Simulation summary

HSE06 gives RbKLiAs (space group No. 11) a mean distance from the Li site to its 2 nearest neighbours of 2.476 Å.